Simulation summary

We ran r2SCAN on lanthanum beryllate in #15 and found that its density ρ is 6.07 g/cc, its E$_{compound}$ − E$_{competing}$ phases is 10 meV per atom and its atomisation energy per atom is 6.66 eV/atom. When it is measured, the density is 6.061 g/cm³ (monoclinic, single crystal, X-ray density, X-ray diffraction).
We ran r2SCAN+D4 on (C$_{6}$H$_{8}$O$_{2}$)(Cl$_{2}$) in #2 and found that its density ρ is 1.51 g/cc and its E$_{compound}$ − E$_{competing}$ phases is 274 meV per atom.
We ran r2SCAN+rVV10 on AlAuTe$_{2}$ in #72 and found that its density ρ is 6.80 g/cc and its atomisation energy per atom is 3.48 eV/atom.
When LiGeN in #166 is calculated with r2SCAN+rVV10, the density ρ is 4.12 g/cc and the atomisation energy per atom is 3.69 eV/atom.
When RhNiFe$_{2}$ in #221 is calculated with r2SCAN, the density ρ is 9.09 g/cc, the E$_{compound}$ − E$_{competing}$ phases is 102 meV per atom, the atomisation energy per atom is 4.94 eV/atom and the electronic density of states at the Fermi level N(E$_{F}$) is 1.22 per eV per atom.
We ran r2SCAN+rVV10 on AlNiMn$_{2}$ in #123 and found that its density ρ is 6.34 g/cc, its E$_{compound}$ − E$_{competing}$ phases is 37 meV per atom, its atomisation energy per atom is 4.20 eV/atom and its electronic density of states at the Fermi level N(E$_{F}$) is 0.59 per eV per atom.
When HoIn in Pm-3m is calculated with r2SCAN, the density ρ is 9.00 g/cc, the E$_{compound}$ − E$_{competing}$ phases is 9 meV per atom and the electronic density of states at the Fermi level N(E$_{F}$) is 0.46 per eV per atom.
We ran rev-vdW-DF2 on Ge2H3I2Cl in P1 and found that its density ρ is 3.71 g/cc and its E$_{compound}$ − E$_{competing}$ phases is 114 meV per atom.
We ran r2SCAN on Fe$_{2}$ZrP$_{2}$ in #62 (spin polarization neglected) and found that its density ρ is 6.97 g/cc and its atomisation energy per atom is 5.18 eV/atom.
We ran r2SCAN on bismuth oxyfluoride in #189 and found that its density ρ is 9.79 g/cc, its E$_{compound}$ − E$_{competing}$ phases is 194 meV per atom and its atomisation energy per atom is 3.75 eV/atom. In the lab, BiOF (E0_1 type, P4/nmm) shows a density of 9.1 g/cm³.
When Sr3BN3 in P4/mmm is calculated with r2SCAN+rVV10, the density ρ is 4.32 g/cc, the E$_{compound}$ − E$_{competing}$ phases is -52 meV per atom and the atomisation energy per atom is 4.95 eV/atom.
When FeK$_{3}$S$_{3}$ in #12 is calculated with r2SCAN, the density ρ is 2.26 g/cc, the E$_{compound}$ − E$_{competing}$ phases is -24 meV per atom and the atomisation energy per atom is 3.50 eV/atom.